Formula; Space group; Method; Remark; Formation enthalpy [eV atom⁻¹]; expt.
Ga2B4N3P3; Cm, #8; DFT-PBEsol; -; -0.18; -
pyrite-type ZnSe2; Pa-3, #205; PET-OMat-S (machine-learned potential); -; -0.33; -
B1 LaTe; -; DFT-PBEsol; -; -1.60; formation enthalpy -279.2 kJ/mol (298 K, Knudsen effusion mass spectrometry)
Ag2As2S3Te2Se; Cm; DFT (r2SCAN); doubtful: it includes the strain energy of another functional's geometry; 0.01; -
Al5Sb4As; I-4, #82; DFT (r2SCAN); doubtful: it includes the strain energy of another functional's geometry; -0.32; -
CdHgZnTe3; Imm2; DFT (r2SCAN); -; -0.43; -
PbSnSi4C5Ge; Cm, #8; DFT-PBEsol; -; 0.50; -
WZnO4; C2/c, #15; rVV10; -; -2.07; WZnO4 (P2/c): formation enthalpy -293 kcal/mol, or -2.12 eV/atom (298 K)